Computed values

HfSeTe, sheet, two monolayers stacked with a 180° twist, tellurium above selenium
functional: PBE+rVV10L
theoretical VBM–CBM gap: 0.00 eV

NaInI4 (space group P3m1)
functional: HSEsol
theoretical VBM–CBM gap: 0.00 eV

TaWCN (space group Pmm2)
functional: r²SCAN
theoretical VBM–CBM gap: 0.00 eV

Cd2Hg2S2SeTe (space group Pm), 2:2 superlattice
functional: mBJ
theoretical VBM–CBM gap: 0.58 eV

GeO4Zr (space group Pc)
functional: HSE06
theoretical VBM–CBM gap: 5.20 eV

Ag2AuCuPd2Sn2 (space group Pm), 2:2 superlattice
functional: PBE
theoretical VBM–CBM gap: 0.00 eV

BiSbSe2Te, sheet, two monolayers stacked with a 180° twist, selenium above tellurium
functional: PBE0@PBE
theoretical VBM–CBM gap: 1.56 eV

ordered In0.25Al0.75As (space group Amm2)
functional: PBE0
theoretical VBM–CBM gap: 2.52 eV